Simulation summary

We ran PBEsol on HSE06 geometries on a Hf_Al-C_N pair in wurtzite AlN (charge -1, spin 1/2, about Cs symmetry, nucleus: Al with 1 C at 1.90 Å and 3 N at 1.90 to 1.91 Å, 3.22 Å from the atom with the most spin) (remark: the isotropic part lacks core polarization) and found that its isotropic ²⁷Al hyperfine coupling a is 30.9 MHz and its axial ²⁷Al hyperfine coupling b (A∥ = a + 2b) is 0.43 MHz.
When Na on Al's site in alpha-Al2O3 in R-3c (charge 0, spin 1, about C1 symmetry, nucleus: Al with 6 O at 1.83 to 2.00 Å, 1.86 Å from the atom with the most spin, mean of 2 alike) is calculated with hybrid DFT (HSE06) (remark: the isotropic part lacks core polarization), the isotropic ²⁷Al hyperfine coupling a is -8.33 MHz and the axial ²⁷Al hyperfine coupling b (A∥ = a + 2b) is 0.50 MHz.